Simulation summary

At the r²SCAN level, the (010) surface of Ta4TiC5 (Immm) (4.4 Å film) shows a WF of 3.22 eV.
At the r²SCAN level, a BaPd2InGe(1 0 0) slab (P4/nmm) (6.7 Å slab) shows a WF of 3.39 eV.
According to r2SCAN+rVV10, a SrAl(11-20) slab (R-3m) (11.2 Å slab) has a WF of 3.17 eV.
According to PBEsol, a Ni3Ti-type ZrPd3(0001) slab (20.7 Å slab) has a WF of 4.69 eV.
According to HSE06, a CaAg2Ga(10-10) slab (R-3m) (7.8 Å slab) has a WF of 3.55 eV.
According to PBEsol, a (100) thin film of BaMgGa3 (about 14 Å thick, with indium in place of the outermost gallium) has a WF of 3.69 eV.
According to optPBE-vdW, a LaNiCuSi2(1 0 0) slab (P4/nmm) (8.2 Å slab) has a WF of 4.00 eV.
At the PBEsol level, a Sr6MgAg(1 0 0) slab (I4/mmm) (14.3 Å slab) shows a WF of 2.69 eV.
According to HSE06, the (10-10) surface of NiPtBi2 (P-3m1) (11.1 Å film) has a WF of 4.20 eV.
According to rVV10, a sheet of Hf2TaSe3Te3 (Cm) (1 layer) has a WF of 4.78 eV.
At the PBEsol level, a (001) thin film of Ti3Zn2O (thickness: approx. 8 Å, indexing: ordered cell, substitution: Cr for outermost Ti) shows a WF of 4.08 eV.
At the AM05 level, a CaPtSn(10-10) slab (P-62m) (12.7 Å slab) shows a WF of 2.40 eV.